crystal & space group & system & theory & remark & result \\
\hline
rhombohedral Sc$_4$S(10$\bar{1}$1) surface & R$\bar{3}$m & 8.8 Å slab & PBEsol & doubtful: the cells may differ in a second way, such as a distortion that only some of them made, so their differences needn't come from the stated change & work function 3.52 eV \\
tetragonal Al$_5$Ni$_2$CoRu$_2$ & P4mm & - & PBEsol & - & elastic constant C33 337.5 GPa; elastic constant C44 123.4 GPa; Poisson's ratio (Hill average) 0.258; longitudinal speed of sound in a polycrystal 6.983 km/s; transverse speed of sound in a polycrystal 3.987 km/s; elastic Debye temperature 571.7 K \\
orthorhombic PtLaSi & Fdd2 & - & PBEsol & - & volume 21.6 Å³/atom \\
monoclinic Bi$_2$AgO$_3$F & P2$_1$/m & Pb$_\text{Ag}$ center, 1 in every 4 substituted & SCAN+rVV10 & doubtful: it includes the strain energy of another functional's geometry & substitution energy 0.15 eV \\